crystal & symmetry & system & method & remark & result \\
\hline
monoclinic zirconium oxide & P21/c & Ga_{Zr} defect, charge +1, spin 1, about C1 symmetry, nucleus: O with 1 Ga at 1.89 Å and 2 Zr at 2.14 to 2.15 Å, 2.62 Å from the atom with the most spin & hybrid DFT (HSE06) & a lower, rearranged state exists & isotropic hyperfine parameter a for ¹⁷O -6.75 MHz; anisotropic part b of the ¹⁷O hyperfine interaction (A∥ = a_iso + 2b) 3.45 MHz; ¹⁷O CQ -3.55 MHz; η 0.50; net spin within the atom's Voronoi cell 0.073 electrons; Ns↑ − Ns↓ in the atom's PAW sphere 0.002 electrons \\
OH-covered β-Ga2O3(010) (terminal hydroxyl density 5.8 nm⁻², bridging hydroxyl density 5.8 nm⁻²) & - & C atom (in C4H10AlO; bonded to H, O and 2 C) of the adsorbed product of the step O-H* + AlMe2(OiPr) → O-AlMe(OiPr)* + CH4, coverage 0.73 per nm² & r2SCAN ΔSCF on r2SCAN+rVV10 geometries & not checked against measurements; the product may have lower forms & C 1s binding energy shift relative to C bonded to H, O and 2 C in gas-phase AlMe2(OiPr) -0.51 eV; initial-state part of the C 1s shift (relative to C bonded to H, O and 2 C in gaseous AlMe2(OiPr)) 0.60 eV; screening contribution to the C 1s CLS vs. C bonded to H, O and 2 C in gas-phase Me2AlOiPr -1.11 eV \\
(-111)-oriented monoclinic HfO2 after surface hydroxylation (2.3 × 10¹⁴ terminal and 2.3 × 10¹⁴ bridging OH groups/cm²) & - & surface O atom (bonded to H and Hf, and to Hf of the adsorbate; donating an H bond to O; 0.1 Å above the adsorbate-free surface's top heavy atom) beside intact adsorbed HfCp2Cl2, coverage 0.76 per nm² & r2SCAN+rVV10 & - & d_O-H 0.98 Å; d_O-Hf 2.15 Å; O–Hf bond length to the adsorbate 2.11 Å; hydrogen-bond distance from the donated H to the O acceptor 1.82 Å \\
interstitial Zn in amorphous SiOCN containing 11% H & - & Fermi level at mid-gap & PBEsol on r2SCAN geometries & not checked against measurements; the glass is a bond-switching model; no lower charge was tried & q of the most stable charge state 0.00 e \\
silicon dangling bond back-bonded to three silicon atoms near the interface of HfO2 with Si(001) & - & 0.7 Å into the Si from interface 2, the lower (001) face of Si against HfO2, total charge -1, reaction: Si-H + H in a bond of the channel → bare Si + H2 & hybrid DFT (HSE06) & one path at one site in one model; only one step of a longer route, starting from an intermediate; this method missed its lab check & activation energy of the forward reaction 0.98 eV \\
Cu(110) (clean surface) & - & N atom (in C2H6N; bonded to 2 C, and to 2 Cu of the surface) of the adsorbed product of the step SiMe3(NMe2) → SiMe3* + NMe2*, coverage 0.93 per nm² & PBEsol ΔSCF on r2SCAN+rVV10 geometries & its lab check passed, but had no case like this; the product may have lower forms & N 1s BE (vs. EF, one-point calibration to experiment) 397.92 eV \\
clean MgO(100) & - & reaction Mg* + 2 HCl(g) + 2 THF(g) → Mg vacancy holding 2 H + MgCl2(THF)2(g) at a top Mg atom (originally bonded to 5 O), 1.41 nm² cell & r2SCAN+rVV10 & not checked against measurements & overall ΔE per removed atom -1.44 eV \\
the reaction CHOH* → HCO* + H* on Al/Cu-terminated θ-CuAl2(101) & - & - & optB88-vdW//rev-vdW-DF2 & not checked against measurements; the surface itself rearranges & surface reaction energy ΔE, each adsorbate in its own cell -0.61 eV \\
amorphous indium zinc oxide with an atomic In:Zn ratio of 1:1 & - & O atom (bonded to 2 In and 1 Zn; to 3 In and 1 Zn without the defect; 1.62 Å from the defect) at an O vacancy holding two H (charge +2; as one H on metal and a hydroxyl; the missing O was bonded to 2 In and 2 Zn; nearest metals Zn at 1.9 Å, In at 2.1 Å, Zn at 2.6 Å, In at 3.0 Å and In at 3.6 Å) & LAK on r2SCAN geometries & such values missed their lab check; a learned potential made the glass & nuclear quadrupole coupling constant C_Q of ¹⁷O 2.70 MHz \\
amorphous gallium zinc oxide with an atomic Ga:Zn ratio of 2:1 & - & O atom (bonded to 2 Ga and 3 Zn at 1.93 to 2.30 Å), defect-free, quenched sample 8 & HSE06 on r2SCAN geometries & such values missed their lab check; a learned potential made the glass & nuclear quadrupole coupling constant C_Q of ¹⁷O 1.90 MHz \\
interstitial H atom in the vicinity of the a-HfO2/a-In2O3 interface & - & 0.6 Å into the amorphous In2O3 from interface 1, bonded to 1 O at charge +1, bonded to 2 Hf + 1 In at charge -1 & hybrid DFT (HSE06) & one site in one model; one charge is only metastable; its depth differs with its charge; this method missed its lab check; includes rebonding & configuration-coordinate difference ΔQ between the +1 and -1 charge states 21.5 amu^½ Å \\
reaction Co(Me-amd)2(g) + 4 SiH3Cl(g) → CoSi2(s) + 2 CH3CHNCH3(g) + 2 SiCl2(g) + 2 HCN(g) + 7 H2(g) & - & Me-amd: N,N'-dimethylacetamidinate & optB88-vdW//rev-vdW-DF2 & this method missed its lab check, putting depositions too far uphill & ΔE_elec of reaction 3.82 eV; reaction free energy ΔG(T = 200 °C, pi = 1 bar for each gas) -1.80 eV; reaction free energy ΔG(T = 300 °C, pi = 1 bar for each gas) -2.80 eV; reaction free energy ΔG(T = 400 °C, pi = 1 bar for each gas) -3.82 eV \\
orthorhombic ZrSi2 (zirconium disilicide) & Cmcm & unsupported Ø 0.93 nm nanowire with [100] axial orientation, made, 15 atoms per repeat, as Zr5Si10 & PBEsol on rescaled r2SCAN geometries & this method missed its lab check on elements' work functions; partly reconstructed from the ideal cut & Φ 3.88 eV \\
subsurface interstitial F under the Mo(111) surface & - & 1.9 F atoms/nm², most stable site 2.15 to 4.3 Å deep & rev-vdW-DF2 & this method missed its lab check on pure metals & energy of absorption per F atom from HF gas, releasing ½ H2 gas (negative for exothermic uptake) 3.78 eV; E_rel with respect to F_ads 5.32 eV \\
TiN & Fm-3m & open step along [11-2] on the Ti-ended (111) surface, unreconstructed, one layer high, from the vicinal (243) surface with terraces 8.9 Å wide, second lowest-energy edge termination in PBEsol at midway chemical potentials, whose least coordinated atom is Ti with 2 neighbours, stoichiometric & DFT (PBEsol) & such dipoles came out smaller than the few measured ones & dipole moment per step-edge period μ_step (positive for a work function decrease) 1.019 D \\
amorphous gallium zinc oxide with an atomic Ga:Zn ratio of 5:1 & - & O atom (bonded to 2 Ga and 1 Zn; 3.44 Å from the defect) at an O vacancy (charge +2; the missing O was bonded to 2 Ga and 1 Zn; nearest metals Ga at 2.0 Å, Ga at 2.1 Å, Zn at 2.5 Å, Ga at 3.6 Å and Zn at 3.7 Å) & HSE06 on r2SCAN geometries & such values missed their lab check; a learned potential made the glass & nuclear quadrupole coupling constant C_Q of ¹⁷O 5.84 MHz \\